First-principles data

We ran constrained RPA (on r2SCAN's bands without spin) on trigonal LaO₆RuSb (space group P312) (bands: r2scan) and found that its partially screened Coulomb interaction U of the frontier d bands (cRPA) is 3.1 eV, its Hund's exchange JH of the frontier d bands from constrained RPA is 0.27 eV, its correlation strength U/W of the frontier d bands from constrained RPA is 3.03 and its ratio (cost of electron transfer between two ions)/(orbital broadening by hopping) is 3.15.